Task: estimate the r2SCAN result for a Zn atom (neighbours O at 1.84, 1.90 and 1.95 Å; nearest metal In at 2.89 Å; 2.28 Å from the defect) at an O vacancy (charge +2; the missing O was bonded to 1 In, 1 Ga and 1 Zn; nearest metals Zn at 2.3 Å, In at 3.3 Å, Ga at 3.3 Å and In at 3.6 Å) in underdense amorphous InGaZnO4 of density 4.75 g/cm³ (remark: not checked against measurements; a learned potential made the glass; without the cell's charged background, about 0.2 eV higher per unit of positive charge; with the core hole its sign may differ).
Answer: Zn 1s binding energy shift without final-state effects, relative to the Zn average in the defect-free film 0.76 eV and initial-state contribution to the Zn 1s binding energy shift, referenced to the same atom with no defect present 0.92 eV

Task: estimate the r2SCAN result for a Zn atom (neighbours O at 1.94, 1.96, 1.97 and 2.13 Å; nearest metal Ga at 2.79 Å; 2.54 Å from the defect) at interstitial H (charge +1; as a hydroxyl; nearest metals Zn at 2.5 Å, Zn at 2.5 Å, Zn at 2.5 Å, In at 2.6 Å and Zn at 3.1 Å) in amorphous multicomponent oxide with In, Ga and Zn cations in a mole ratio of 1:3:6 (remark: not checked against measurements; a learned potential made the glass; without the cell's charged background, about 0.2 eV higher per unit of positive charge; with the core hole its sign may differ).
Answer: Zn 1s binding energy shift without final-state effects, relative to the Zn average in the defect-free film 0.24 eV and initial-state contribution to the Zn 1s binding energy shift, referenced to the same atom with no defect present 0.35 eV

Task: estimate the r2SCAN result for a Zn atom (bonded to 4 O; 3.79 Å from the defect) at an O vacancy (charge 0; the missing O was bonded to 2 In, 1 Ga and 1 Zn; nearest metals In at 1.7 Å, Zn at 1.9 Å, In at 2.5 Å, Ga at 2.6 Å and Zn at 3.5 Å) in amorphous In-Ga-Zn oxide (In:Ga:Zn = 4:2:3) (remark: not checked against measurements; a learned potential made the glass; it may ionize in a larger cell; with the core hole its sign may differ).
Answer: Zn 1s binding energy shift without final-state effects, relative to the Zn average in the defect-free film 0.09 eV and initial-state contribution to the Zn 1s binding energy shift, referenced to the same atom with no defect present 0.07 eV

Q: What does r2SCAN give for a Zn atom (bonded to 4 O; 3.47 Å from the defect) at an O vacancy (charge +2; the missing O was bonded to 1 In, 1 Ga and 1 Zn; nearest metals In at 2.2 Å, Zn at 2.3 Å, Ga at 2.8 Å, Zn at 3.1 Å and Zn at 3.4 Å) in amorphous multicomponent oxide with In, Ga and Zn cations in a mole ratio of 1:1:4 (remark: not checked against measurements; a learned potential made the glass; without the cell's charged background, about 0.2 eV higher per unit of positive charge; with the core hole its sign may differ)?
A: The Zn 1s binding energy shift without final-state effects, relative to the Zn average in the defect-free film is 0.23 eV and the initial-state contribution to the Zn 1s binding energy shift, referenced to the same atom with no defect present is 0.10 eV.

Task: estimate the r2SCAN result for a Zn atom (neighbours O at 1.94, 1.97 and 2.11 Å; H at 1.77 and 1.79 Å; nearest metal In at 2.87 Å; 1.77 Å from the defect) at an O vacancy holding two H (charge 0; as two H on metals; the missing O was bonded to 3 In and 1 Zn; nearest metals Zn at 1.9 Å, In at 2.1 Å, In at 2.2 Å, In at 2.7 Å and Zn at 3.2 Å) in a-In-Zn-O (cation ratio In:Zn = 1:1) (remark: not checked against measurements; a learned potential made the glass; with the core hole its sign may differ).
Answer: Zn 1s binding energy shift without final-state effects, relative to the Zn average in the defect-free film 0.58 eV and initial-state contribution to the Zn 1s binding energy shift, referenced to the same atom with no defect present 0.64 eV

Q: What does r2SCAN give for a Zn atom (bonded to 4 O; 3.04 Å from the defect) at interstitial H (charge -1; as H on metal; nearest metals Zn at 1.7 Å, In at 1.8 Å, Zn at 3.0 Å, In at 3.2 Å and In at 3.3 Å) in a-In-Zn-O (cation ratio In:Zn = 2:1) (remark: not checked against measurements; a learned potential made the glass; usually not the lowest form at this charge; without the cell's charged background, about 0.2 eV higher per unit of positive charge; with the core hole its sign may differ)?
A: The Zn 1s binding energy shift without final-state effects, relative to the Zn average in the defect-free film is 0.01 eV and the initial-state contribution to the Zn 1s binding energy shift, referenced to the same atom with no defect present is 0.17 eV.

Q: What does r2SCAN give for a Zn atom (bonded to 4 O; to 5 O without the defect; 2.60 Å from the defect) at interstitial H (charge -1; as a hydroxyl; nearest metals Ga at 2.3 Å, In at 2.4 Å, Ga at 2.6 Å, Zn at 2.6 Å and In at 2.6 Å) in amorphous In-Ga-Zn oxide (In:Ga:Zn = 1:2:1) (remark: not checked against measurements; a learned potential made the glass; metals trap two of the electrons, and in HSE06 such forms are almost never as stable as charge +1; includes a lasting rearrangement of the glass; without the cell's charged background, about 0.2 eV higher per unit of positive charge; with the core hole its sign may differ)?
A: The Zn 1s binding energy shift without final-state effects, relative to the Zn average in the defect-free film is 0.39 eV and the initial-state contribution to the Zn 1s binding energy shift, referenced to the same atom with no defect present is 0.37 eV.

Task: estimate the r2SCAN result for a Zn atom (bonded to 4 O; 3.02 Å from the defect) at interstitial H (charge +1; as a hydroxyl; nearest metals Ga at 2.4 Å, Ga at 2.6 Å, Zn at 2.6 Å, Zn at 2.6 Å and Zn at 2.6 Å) in amorphous Ga-Zn oxide (Ga:Zn = 1:1) (remark: not checked against measurements; a learned potential made the glass; includes a lasting rearrangement of the glass; without the cell's charged background, about 0.2 eV higher per unit of positive charge; with the core hole its sign may differ).
Answer: Zn 1s binding energy shift without final-state effects, relative to the Zn average in the defect-free film -0.12 eV and initial-state contribution to the Zn 1s binding energy shift, referenced to the same atom with no defect present 0.07 eV

Q: What does r2SCAN give for a Zn atom (bonded to 5 O; 2.70 Å from the defect) at interstitial H (charge +1; as a hydroxyl; nearest metals Zn at 2.5 Å, Zn at 2.5 Å, Zn at 2.6 Å, Zn at 2.6 Å and Zn at 2.6 Å) in a-In-Zn-O (cation ratio In:Zn = 1:3) (remark: not checked against measurements; a learned potential made the glass; includes a lasting rearrangement of the glass; without the cell's charged background, about 0.2 eV higher per unit of positive charge; with the core hole its sign may differ)?
A: The Zn 1s binding energy shift without final-state effects, relative to the Zn average in the defect-free film is 0.05 eV and the initial-state contribution to the Zn 1s binding energy shift, referenced to the same atom with no defect present is 0.27 eV.

Task: estimate the r2SCAN result for a Zn atom (bonded to 4 O; 4.00 Å from the defect) at interstitial H (charge +1; as a hydroxyl; nearest metals Zn at 2.2 Å, Zn at 2.5 Å, Zn at 2.5 Å, In at 2.7 Å and Zn at 3.1 Å) in amorphous multicomponent oxide with In, Ga and Zn cations in a mole ratio of 1:1:2 (remark: not checked against measurements; a learned potential made the glass; without the cell's charged background, about 0.2 eV higher per unit of positive charge; with the core hole its sign may differ).
Answer: Zn 1s binding energy shift without final-state effects, relative to the Zn average in the defect-free film -0.16 eV and initial-state contribution to the Zn 1s binding energy shift, referenced to the same atom with no defect present 0.00 eV

Task: estimate the r2SCAN result for a Zn atom (bonded to 4 O; 3.64 Å from the defect) at interstitial H (charge -1; as H on metal; nearest metals Zn at 1.6 Å, Zn at 1.7 Å, Zn at 2.2 Å, Zn at 2.8 Å and Zn at 3.2 Å) in a-Ga-Zn-O (cation ratio Ga:Zn = 1:5) (remark: not checked against measurements; a learned potential made the glass; usually not the lowest form at this charge; includes a lasting rearrangement of the glass; without the cell's charged background, about 0.2 eV higher per unit of positive charge; with the core hole its sign may differ).
Answer: Zn 1s binding energy shift without final-state effects, relative to the Zn average in the defect-free film -0.56 eV and initial-state contribution to the Zn 1s binding energy shift, referenced to the same atom with no defect present -0.27 eV

Q: What does r2SCAN give for a Zn atom (bonded to 4 O; 3.19 Å from the defect) at an O vacancy holding one H (charge +1; as H on metal; the missing O was bonded to 2 Ga and 1 Zn; nearest metals Ga at 1.9 Å, Zn at 1.9 Å, Ga at 2.4 Å, Ga at 2.4 Å and Ga at 3.4 Å) in amorphous multicomponent oxide with In, Ga and Zn cations in a mole ratio of 2:1:1 (remark: not checked against measurements; a learned potential made the glass; without the cell's charged background, about 0.2 eV higher per unit of positive charge; with the core hole its sign may differ)?
A: The Zn 1s binding energy shift without final-state effects, relative to the Zn average in the defect-free film is 0.25 eV and the initial-state contribution to the Zn 1s binding energy shift, referenced to the same atom with no defect present is 0.06 eV.

Q: What does r2SCAN give for a Zn atom (bonded to 4 O; 3.85 Å from the defect) at an O vacancy (charge 0; the missing O was bonded to 3 In and 1 Ga; nearest metals In at 2.0 Å, In at 2.1 Å, In at 2.3 Å, Ga at 2.6 Å and In at 3.5 Å) in amorphous multicomponent oxide with In, Ga and Zn cations in a mole ratio of 5:1:3 (remark: not checked against measurements; a learned potential made the glass; it may ionize in a larger cell; with the core hole its sign may differ)?
A: The Zn 1s binding energy shift without final-state effects, relative to the Zn average in the defect-free film is -0.01 eV and the initial-state contribution to the Zn 1s binding energy shift, referenced to the same atom with no defect present is -0.03 eV.

Q: What does r2SCAN give for a Zn atom (bonded to 4 O; 3.98 Å from the defect) at an O vacancy holding one H (charge +1; as H on metal; the missing O was bonded to 1 In, 1 Ga and 2 Zn; nearest metals Zn at 2.0 Å, Zn at 2.0 Å, Ga at 2.2 Å, In at 2.9 Å and Zn at 3.1 Å) in amorphous multicomponent oxide with In, Ga and Zn cations in a mole ratio of 2:1:2 (remark: not checked against measurements; a learned potential made the glass; includes a lasting rearrangement of the glass; without the cell's charged background, about 0.2 eV higher per unit of positive charge; with the core hole its sign may differ)?
A: The Zn 1s binding energy shift without final-state effects, relative to the Zn average in the defect-free film is -0.30 eV and the initial-state contribution to the Zn 1s binding energy shift, referenced to the same atom with no defect present is -0.15 eV.

Task: estimate the r2SCAN result for a Zn atom (with a share of the trapped electrons; neighbours O at 1.94, 1.96 and 2.03 Å; nearest metal In at 2.64 Å; 2.23 Å from the defect) at an O vacancy (charge 0; the missing O was bonded to 2 In and 2 Zn; nearest metals In at 1.4 Å, Zn at 2.2 Å, Zn at 2.6 Å, Zn at 2.6 Å and In at 2.7 Å) in amorphous multicomponent oxide with In, Ga and Zn cations in a mole ratio of 5:1:6 (remark: not checked against measurements; a learned potential made the glass; with the core hole its sign may differ).
Answer: Zn 1s binding energy shift without final-state effects, relative to the Zn average in the defect-free film 0.80 eV and initial-state contribution to the Zn 1s binding energy shift, referenced to the same atom with no defect present 0.65 eV

Task: estimate the r2SCAN result for a Zn atom (bonded to 4 O; to 5 O without the defect; 2.48 Å from the defect) at an O vacancy (charge +2; the missing O was bonded to 2 In and 2 Zn; nearest metals Zn at 2.5 Å, Zn at 2.5 Å, In at 2.5 Å, In at 3.0 Å and Zn at 3.1 Å) in amorphous multicomponent oxide with In, Ga and Zn cations in a mole ratio of 2:1:3 (remark: not checked against measurements; a learned potential made the glass; without the cell's charged background, about 0.2 eV higher per unit of positive charge; with the core hole its sign may differ).
Answer: Zn 1s binding energy shift without final-state effects, relative to the Zn average in the defect-free film 0.30 eV and initial-state contribution to the Zn 1s binding energy shift, referenced to the same atom with no defect present 0.36 eV

Q: What does r2SCAN give for a Zn atom (bonded to 4 O; 2.85 Å from the defect) at interstitial H (charge +1; as a hydroxyl; nearest metals Ga at 2.4 Å, Zn at 2.7 Å, Zn at 2.8 Å, Zn at 2.9 Å and Ga at 3.0 Å) in amorphous multicomponent oxide with In, Ga and Zn cations in a mole ratio of 3:1:1 (remark: not checked against measurements; a learned potential made the glass; without the cell's charged background, about 0.2 eV higher per unit of positive charge; with the core hole its sign may differ)?
A: The Zn 1s binding energy shift without final-state effects, relative to the Zn average in the defect-free film is 0.42 eV and the initial-state contribution to the Zn 1s binding energy shift, referenced to the same atom with no defect present is 0.25 eV.

Task: estimate the r2SCAN result for a Zn atom (bonded to 4 O; 3.61 Å from the defect) at an O vacancy holding one H (charge +1; as H on metal; the missing O was bonded to 4 Zn; nearest metals Zn at 2.0 Å, Zn at 2.1 Å, Zn at 2.2 Å, Zn at 2.6 Å and Zn at 3.6 Å) in a-In-Zn-O (cation ratio In:Zn = 1:5) (remark: not checked against measurements; a learned potential made the glass; includes a lasting rearrangement of the glass; without the cell's charged background, about 0.2 eV higher per unit of positive charge; with the core hole its sign may differ).
Answer: Zn 1s binding energy shift without final-state effects, relative to the Zn average in the defect-free film 0.21 eV and initial-state contribution to the Zn 1s binding energy shift, referenced to the same atom with no defect present 0.06 eV

Q: What does r2SCAN give for a Zn atom (bonded to 5 O; to 4 O without the defect; 3.62 Å from the defect) at an O vacancy (charge 0; the missing O was bonded to 2 In and 3 Zn; nearest metals Zn at 2.0 Å, In at 2.0 Å, Zn at 2.1 Å, In at 2.2 Å and Zn at 2.5 Å) in amorphous In-Zn oxide (In:Zn = 1:2) (remark: not checked against measurements; a learned potential made the glass; it may ionize in a larger cell; with the core hole its sign may differ)?
A: The Zn 1s binding energy shift without final-state effects, relative to the Zn average in the defect-free film is -0.16 eV and the initial-state contribution to the Zn 1s binding energy shift, referenced to the same atom with no defect present is 0.00 eV.

Task: estimate the r2SCAN result for a Zn atom (neighbours O at 1.91, 1.91 and 2.03 Å; H at 1.71 Å; nearest metal Zn at 2.61 Å; 1.71 Å from the defect) at an O vacancy holding two H (charge 0; as two H on metals; the missing O was bonded to 1 Ga and 3 Zn; nearest metals Zn at 1.6 Å, Ga at 1.9 Å, Zn at 1.9 Å, Zn at 3.0 Å and Zn at 3.2 Å) in a-Ga-Zn-O (cation ratio Ga:Zn = 1:2) (remark: not checked against measurements; a learned potential made the glass; with the core hole its sign may differ).
Answer: Zn 1s binding energy shift without final-state effects, relative to the Zn average in the defect-free film 0.09 eV and initial-state contribution to the Zn 1s binding energy shift, referenced to the same atom with no defect present 0.13 eV

Q: What does r2SCAN give for a Zn atom (bonded to 5 O; to 4 O without the defect; 3.56 Å from the defect) at interstitial H (charge -1; as a hydroxyl; nearest metals Ga at 2.4 Å, In at 2.6 Å, Ga at 2.6 Å, In at 3.0 Å and Zn at 3.1 Å) in amorphous multicomponent oxide with In, Ga and Zn cations in a mole ratio of 2:3:1 (remark: not checked against measurements; a learned potential made the glass; metals trap two of the electrons, and in HSE06 such forms are almost never as stable as charge +1; without the cell's charged background, about 0.2 eV higher per unit of positive charge; with the core hole its sign may differ)?
A: The Zn 1s binding energy shift without final-state effects, relative to the Zn average in the defect-free film is -0.19 eV and the initial-state contribution to the Zn 1s binding energy shift, referenced to the same atom with no defect present is -0.32 eV.

Task: estimate the r2SCAN result for a Zn atom (bonded to 3 O; to 4 O without the defect; 3.30 Å from the defect) at interstitial H (charge -1; as H on metal; nearest metals Ga at 1.5 Å, Ga at 1.8 Å, Ga at 3.0 Å, Ga at 3.1 Å and Ga at 3.2 Å) in amorphous Ga-Zn oxide (Ga:Zn = 5:1) (remark: not checked against measurements; a learned potential made the glass; usually not the lowest form at this charge; without the cell's charged background, about 0.2 eV higher per unit of positive charge; with the core hole its sign may differ).
Answer: Zn 1s binding energy shift without final-state effects, relative to the Zn average in the defect-free film -0.08 eV and initial-state contribution to the Zn 1s binding energy shift, referenced to the same atom with no defect present 0.06 eV

Q: What does r2SCAN give for a Zn atom (bonded to 4 O; 3.52 Å from the defect) at an O vacancy holding one H (charge +1; as H on metal; the missing O was bonded to 3 Ga; nearest metals Ga at 1.7 Å, Ga at 1.9 Å, Ga at 2.0 Å, Zn at 3.5 Å and Zn at 3.5 Å) in amorphous In-Ga-Zn oxide (In:Ga:Zn = 1:3:2) (remark: not checked against measurements; a learned potential made the glass; without the cell's charged background, about 0.2 eV higher per unit of positive charge; with the core hole its sign may differ)?
A: The Zn 1s binding energy shift without final-state effects, relative to the Zn average in the defect-free film is -0.06 eV and the initial-state contribution to the Zn 1s binding energy shift, referenced to the same atom with no defect present is -0.12 eV.